DFT results

optB88-vdW run on Sc10Ga3As3 in P-62m, Ti substitutional on Sc (TiSc) (next to 3 As, 3 Ga and 2 Sc), x_Ti = 10% (remark: doubtful: the average over energy may be far from the value at the Fermi level itself, and can even change the other way) finished: electronic density of states near the Fermi level (within about 0.4 eV) = 0.842 states/eV per atom